First-principles data

crystal; space group; system; method; remark; transverse elastic wave velocity in the polycrystal [km/s]; elastic Debye temperature θ_D [K]; observed
SnCo3Y3; Cmcm; -; PBEsol; -; 2.245; 280.3; -
V6CrGe; P-3; -; PET-OMat-S (machine-learned potential); -; 3.376; 475.4; -
Ta4Ti4TeSe3; I4mm; -; rVV10; -; 2.072; 252.5; -
VNi5As; P4/mmm; -; LDA; -; 2.747; 408.5; -
CdCu2SiS2Se2; C2; -; HSE06; -; 2.414; 291.5; -
Li3In; I4/mmm; -; PBEsol; -; 2.221; 281.5; -
Al3InSbAs3; P3m1; -; r2SCAN; -; 2.863; 320.7; -
manganese monoboride (MnB); I4_1/amd; -; PBEsol; -; 5.157; 849.2; MnB (Pnma): Debye temperature = 356 K (calorimetric, low-temperature specific heat)
Mo2CrC2; R-3m; -; PBEsol; -; 3.628; 550.1; -
HfPd6Al; Amm2; -; PET-MAD-S 1.6 (machine-learned potential); -; 2.503; 336.3; -
sodium hydrogen selenide (NaHSe); P2_1/m; -; PBEsol; -; 1.540; 193.6; -
Sr2TiPtO6; P4/mbm; -; MACE-MPA-0 (machine-learned potential); -; 3.157; 453.0; -
YbLiTe2; Imma; -; PET-OMat-S (machine-learned potential); -; 1.927; 210.0; -
L21 SnCo2V; -; -; HSE12s; doubtful: the cell isn't fully relaxed; 3.014; 393.7; -
Pb2STe; R-3m; -; r2SCAN; -; 1.898; 200.9; -
Zn3STe2; P1; -; Stillinger-Weber (force field); doubtful: it relaxed to a cell whose proportions differ from the given one's by over 8%; 2.144; 249.9; -
aluminium monoxide (AlO); Imm2; -; PBEsol; -; 4.125; 562.3; -
Pt2Ni7; P-62m; -; PBEsol; -; 1.928; 285.6; -
AlFe3U2; P6_3/mmc; -; PBEsol; doubtful; 1.266; 177.2; -
Cr6SnSi; P3; -; PET-OMat-S (machine-learned potential); -; 3.834; 545.9; -
HgCu2SiS3Se; Cm; -; PBEsol; -; 2.254; 279.5; -
TiHf3C2S2; P-3m1; 20% unlike-species pairs, P-3m1 ordering; PET-MAD-S 1.6 (machine-learned potential); -; 3.576; 483.4; -
PtCo6Rh; P-6m2; -; r2SCAN; -; 2.734; 401.0; -
KTlCdSnS4; I222; -; PBEsol; -; 1.701; 193.8; -